DFT results

Compound	Space group	Theory	Electron MFP at 300 K from r²SCAN [nm]
orthorhombic TiNbB$_2$	No. 38	phonons alone in r²SCAN, at 300 K	8.8
Mg2Ga5	I4/mmm	phonons alone in r²SCAN, at 300 K	12.8
Mg2ZnAl3	R-3m	phonons alone in r²SCAN, at 300 K	9.4
trigonal CaTi$_2$N$_3$	No. 164	phonons alone in r²SCAN, at 300 K	2.4